Calculated properties

hexagonal WC (P-6m2, no. 187), V solute, Δμi ≤ 0 and vacancy E_f ≥ 0 as the only bounds on the rich limits, no limits from other compounds | PBEsol on r²SCAN geometries (remark: the same calculation in r2SCAN missed its lab check) | equilibrium activation energy of diffusion by W vacancies, from its most stable site (W-rich): 10.42 eV | equilibrium activation energy of diffusion by W vacancies, from its most stable site (C-rich): 9.93 eV